When PtMn (P4/mmm) (+1% (110) biaxial strain) is calculated with GGA-PBEsol (remark: not the ground state), the net magnetic moment μ is 2.12 μB/atom.
We ran GGA-PBEsol on K3Re2OBr10 (I4/mmm) (uniaxial [001] strain of -3%) and found that its net magnetic moment μ is 0.19 μB/atom.
We ran GGA-PBE on a 2D slab of MnPTe3 and found that its net magnetic moment μ is 0.30 μB/atom.
When NiPS3 (C2/m) (-1% biaxial strain in the (001) plane) is calculated with LDA, the net magnetic moment μ is 0.00 μB/atom.